First-principles data

Calculations on a Zn atom (neighbours O at 1.93, 1.93 and 2.06 Å; H at 1.71 Å; nearest metal Zn at 2.97 Å; 1.71 Å from the defect) at interstitial H (charge -1; as H on metal; nearest metals Zn at 1.7 Å, In at 1.9 Å, Zn at 3.2 Å, Ga at 3.3 Å and Ga at 3.3 Å) in amorphous In-Ga-Zn-O (In:Ga:Zn = 1:1:2) with LAK ΔSCF on r2SCAN geometries (remark: not checked against measurements; a learned potential made the glass; usually not the lowest form at this charge; without the cell's charged background, about 0.2 eV higher per unit of positive charge) yield a Zn 2p binding energy relative to the average for zinc in the defect-free film of -0.12 eV.
Calculations on a Zn atom (with a share of the trapped electrons; neighbours O at 2.04, 2.11, 2.29 and 2.44 Å; nearest metal Ga at 2.44 Å; 5.19 Å from the defect) at an O vacancy holding one H (charge -1; as H on metal; the missing O was bonded to 2 Ga and 1 Zn; nearest metals Ga at 1.8 Å, Zn at 1.9 Å, Ga at 2.7 Å, Ga at 3.1 Å and Ga at 3.4 Å) in amorphous In-Ga-Zn oxide (In:Ga:Zn = 1:1:4) with LAK ΔSCF on r2SCAN geometries (remark: not checked against measurements; a learned potential made the glass; it may ionize in a larger cell; metals trap two of the electrons, and in HSE06 such forms are almost never as stable as charge +1; without the cell's charged background, about 0.2 eV higher per unit of positive charge) yield a Zn 2p binding energy relative to the average for zinc in the defect-free film of -0.33 eV.
With r2SCAN ΔSCF, we obtain for a Zn atom (neighbours O at 1.95, 1.97, 1.98 and 2.03 Å; nearest metal Zn at 3.04 Å) in amorphous InGaZnO4 of low density (4.75 g/cm³) (defect-free, quenched sample 3) (remark: not checked against measurements; a learned potential made the glass) a Zn 2p binding energy relative to the average for zinc in the defect-free film of -0.04 eV.
Calculations on a Zn atom (neighbours O at 1.93, 2.09 and 2.12 Å; H at 1.62 Å; nearest metal Zn at 2.94 Å; 1.62 Å from the defect) at an O vacancy holding two H (charge 0; as two H on metals; the missing O was bonded to 1 In, 1 Ga and 2 Zn; nearest metals Ga at 1.9 Å, Zn at 2.1 Å, Zn at 2.1 Å, In at 2.4 Å and Zn at 3.3 Å) in amorphous In-Ga-Zn-O (In:Ga:Zn = 2:1:3) with LAK ΔSCF on r2SCAN geometries (remark: not checked against measurements; a learned potential made the glass) yield a Zn 2p binding energy relative to the average for zinc in the defect-free film of 0.69 eV.
With r2SCAN ΔSCF on HSE06 geometries, we obtain for a Zn atom (bonded to 3 O at 1.85 to 1.93 Å; 2.9 Å from the defect's centre; 1.5 Å into the amorphous In3GaZn2O8 from the interface) at an O vacancy with added H (charge +3; 0.3 Å into the amorphous HfO2 from the interface) in a stack of a-HfO2/a-In3GaZn2O8 stack (remark: atoms' shifts narrowly missed their lab check; one small model of the interface; includes a wider rearrangement of the stack; atoms move off their sites; the passivant doesn't stay bonded at the defect) a Zn 2p binding energy shift with respect to the same atom without the defect of 1.60 eV.
Calculations on a Zn atom (bonded to 4 O at 1.92 to 2.07 Å; 2.4 Å from the defect's centre; 6.1 Å into the amorphous InGaZnO4 from the interface) at an O vacancy with added H (charge +3; 6.3 Å into the amorphous InGaZnO4 from the interface) in a stack of amorphous SiO2 on amorphous InGaZnO4 with PBEsol ΔSCF on HSE06 geometries (remark: atoms' shifts narrowly missed their lab check; one small model of the interface; includes a wider rearrangement of the stack; atoms move off their sites; the passivant doesn't stay bonded at the defect) yield a Zn 2p binding energy shift with respect to the same atom without the defect of 0.98 eV, an initial-state Zn 2p binding energy shift relative to the same atom in the defect-free structure of 1.09 eV and a final-state contribution to the Zn 2p core-level shift relative to the same atom without the defect of -0.11 eV.
With r2SCAN ΔSCF, we obtain for a zinc vacancy adjacent to a substitutional sulfur impurity at the oxygen site in wurtzite ZnO (charge -2, atom: Zn with 3 O at 1.98 to 1.99 Å and 1 S at 2.24 Å, 2.2 Å from the defect) (remark: such values missed their lab check, which had only other elements) a Zn 2p core-level shift (CLS) referenced to the ideal bulk crystal of -0.68 eV, an initial-state Zn 2p binding-energy shift with respect to the pristine crystal of -0.34 eV and a screening contribution to the Zn 2p binding-energy shift with respect to the pristine crystal of -0.34 eV.
Calculations on a Zn atom (neighbours O at 1.85, 1.88 and 1.93 Å; nearest metal Zn at 2.81 Å; 2.71 Å from the defect) at interstitial H (charge +1; as a hydroxyl; nearest metals Ga at 2.4 Å, Zn at 2.6 Å, Zn at 2.7 Å, Zn at 2.8 Å and Ga at 3.2 Å) in amorphous In-Ga-Zn-O (In:Ga:Zn = 1:3:6) with HSE06 ΔSCF on r2SCAN geometries (remark: not checked against measurements; a learned potential made the glass; without the cell's charged background, about 0.2 eV higher per unit of positive charge) yield a Zn 2p binding energy relative to the average for zinc in the defect-free film of 0.47 eV.
With r2SCAN ΔSCF, we obtain for a Zn atom (neighbours O at 1.95, 2.00, 2.04 and 2.10 Å; nearest metal Zn at 2.79 Å; 2.59 Å from the defect) at interstitial H (charge +1; as a hydroxyl; nearest metals Zn at 2.4 Å, Zn at 2.6 Å, Zn at 2.6 Å, Zn at 2.6 Å and Zn at 2.7 Å) in a-InZnO (In:Zn = 1:2) (remark: not checked against measurements; a learned potential made the glass; the structure isn't a minimum in HSE06; without the cell's charged background, about 0.2 eV higher per unit of positive charge) a Zn 2p binding energy relative to the average for zinc in the defect-free film of 0.48 eV.
Calculations on a Zn atom (neighbours O at 1.94, 1.96, 1.97 and 1.99 Å; nearest metal In at 3.07 Å; 2.01 Å from the defect) at an O vacancy (charge +2; the missing O was bonded to 1 Ga and 2 Zn; nearest metals Zn at 2.0 Å, Ga at 2.1 Å, Zn at 2.3 Å, In at 3.5 Å and Ga at 3.6 Å) in amorphous In-Ga-Zn-O (In:Ga:Zn = 4:2:3) with HSE06 ΔSCF on r2SCAN geometries (remark: not checked against measurements; a learned potential made the glass; without the cell's charged background, about 0.2 eV higher per unit of positive charge) yield a Zn 2p binding energy relative to the average for zinc in the defect-free film of 0.17 eV.
With LAK ΔSCF on r2SCAN geometries, we obtain for a Zn atom (neighbours O at 2.01, 2.04, 2.05, 2.19 and 2.33 Å; nearest metal Zn at 2.93 Å; 2.93 Å from the defect) at interstitial H (charge +1; as a hydroxyl; nearest metals Ga at 2.4 Å, Zn at 2.5 Å, Zn at 2.8 Å, Zn at 2.9 Å and Zn at 2.9 Å) in amorphous In-Ga-Zn-O (In:Ga:Zn = 1:3:2) (remark: not checked against measurements; a learned potential made the glass; without the cell's charged background, about 0.2 eV higher per unit of positive charge) a Zn 2p binding energy relative to the average for zinc in the defect-free film of 0.56 eV.
Calculations on a Zn atom (with a share of the trapped electrons; neighbours O at 1.95, 1.97 and 2.10 Å; nearest metal Zn at 2.37 Å; 2.16 Å from the defect) at interstitial H (charge -1; as a hydroxyl; nearest metals Zn at 2.0 Å, Zn at 2.2 Å, Zn at 2.6 Å, In at 2.6 Å and Zn at 2.7 Å) in a-InZnO (In:Zn = 1:3) with r2SCAN ΔSCF (remark: not checked against measurements; a learned potential made the glass; it may ionize in a larger cell; metals trap two of the electrons, and in HSE06 such forms are almost never as stable as charge +1; without the cell's charged background, about 0.2 eV higher per unit of positive charge) yield a Zn 2p binding energy relative to the average for zinc in the defect-free film of -0.61 eV.
With r2SCAN ΔSCF, we obtain for a Zn atom (with a share of the trapped electrons; neighbours O at 1.98, 2.06, 2.09 and 2.22 Å; nearest metal In at 2.55 Å; 2.3 Å from the defect) at an O vacancy holding one H (charge -1; as H on metal; the missing O was bonded to 2 In, 1 Ga and 1 Zn; nearest metals Ga at 2.0 Å, In at 2.2 Å, In at 2.2 Å, Zn at 2.3 Å and In at 3.4 Å) in amorphous In-Ga-Zn-O (In:Ga:Zn = 5:1:3) (remark: not checked against measurements; a learned potential made the glass; it may ionize in a larger cell; metals trap two of the electrons, and in HSE06 such forms are almost never as stable as charge +1; without the cell's charged background, about 0.2 eV higher per unit of positive charge) a Zn 2p binding energy relative to the average for zinc in the defect-free film of -0.40 eV.
Calculations on a Zn atom (neighbours O at 1.89, 1.91, 2.16 and 2.36 Å; H at 1.88 Å; nearest metal In at 3.17 Å; 1.86 Å from the defect) at an O vacancy holding one H (charge +1; as H on metal; the missing O was bonded to 1 In and 3 Zn; nearest metals Zn at 1.9 Å, In at 1.9 Å, Zn at 2.1 Å, Zn at 2.6 Å and Zn at 3.3 Å) in a-InZnO (In:Zn = 1:1) with r2SCAN ΔSCF (remark: not checked against measurements; a learned potential made the glass; without the cell's charged background, about 0.2 eV higher per unit of positive charge) yield a Zn 2p binding energy relative to the average for zinc in the defect-free film of 0.26 eV.
With r2SCAN ΔSCF, we obtain for a Zn atom (neighbours O at 1.92, 1.93, 1.93 and 1.99 Å; nearest metal Zn at 3.12 Å; 2.47 Å from the defect) at interstitial H (charge +1; as a hydroxyl; nearest metals Zn at 2.5 Å, Zn at 2.5 Å, Zn at 2.5 Å, Zn at 2.6 Å and Zn at 2.7 Å) in a-InZnO (In:Zn = 1:5) (remark: not checked against measurements; a learned potential made the glass; without the cell's charged background, about 0.2 eV higher per unit of positive charge) a Zn 2p binding energy relative to the average for zinc in the defect-free film of -0.07 eV.
With LAK ΔSCF on r2SCAN geometries, we obtain for a Zn atom (neighbours O at 1.97, 2.03 and 2.30 Å; H at 1.56 Å; nearest metal Zn at 2.70 Å; 1.56 Å from the defect) at interstitial H (charge -1; as H on metal; nearest metals Zn at 1.6 Å, Zn at 2.7 Å, Zn at 2.8 Å, Zn at 3.0 Å and Zn at 3.2 Å) in a-GaZnO (Ga:Zn = 1:5) (remark: not checked against measurements; a learned potential made the glass; usually not the lowest form at this charge; includes a lasting rearrangement of the glass; without the cell's charged background, about 0.2 eV higher per unit of positive charge) a Zn 2p binding energy relative to the average for zinc in the defect-free film of 0.32 eV.